At the r²SCAN+rVV10 level, tetragonal K2NaHTe (space group P4/mmm) shows an electric field gradient Vzz at Te of -11.8 ×10²¹ V/m² and a ηQ(Te) of 0.00.